Computed values

1. SrYNi2Ge4 in Amm2: DFT-r2SCAN Fermi-level DOS projected onto Sr 4d orbitals (per eV per Sr atom) 0.25, Fermi-level DOS projected onto Y 4d orbitals (per eV per Y atom) 0.46, Fermi-level DOS projected onto Ni 3d orbitals (per eV per Ni atom) 0.48, Fermi-level DOS projected onto Ge 4s orbitals (per eV per Ge atom) 0.047, Fermi-level DOS projected onto Ge 4p orbitals (per eV per Ge atom) 0.24
2. ZrPdP in P-62m: DFT-r2SCAN Fermi-level DOS projected onto Zr 4d orbitals (per eV per Zr atom) 1.41, Fermi-level DOS projected onto Pd 4d orbitals (per eV per Pd atom) 0.27, Fermi-level DOS projected onto P 3p orbitals (per eV per P atom) 0.092